DFT results

PdIrSr2O6 (I4/m)
functional: LDA
remark: doubtful: it includes the strain energy of another functional's geometry
ΔE_f: -1.8 eV atom⁻¹